First-principles data

## Ta_6 on β-Si3N4(10-10) (4.5 NH2 nm⁻² and 4.5 NH nm⁻²), lowest form found, unreacted with the surface
r2SCAN+rVV10 results
remark: this method missed its lab check; may include a change of the surface itself; rests on an intact structure that is metastable against reacting with the surface
ΔE for detaching one adatom to infinite separation on the surface: 4.34 eV

## TiN(001)–amorphous HfO2–TiN(001) junction, Ti atom (bonded to 5 N at 1.98 to 2.17 Å and 1 F at 2.03 Å; bonded to the added F; in the electrode's outer plane) at interstitial F (1.7 Å into the amorphous HfO2 from the electrode's outer plane) in a stack
r2SCAN ΔSCF results
remark: atoms' shifts narrowly missed their lab check; one small model of the interface; the stack has a lower, rebuilt form; includes a wider rearrangement of the stack; atoms move off their sites
Ti 2p3/2 BE (vs. EF, calibrated to one measured line): 455.10 eV
Ti 2p XPS chemical shift from the mean line of the electrode interior in the defect-free stack: -0.08 eV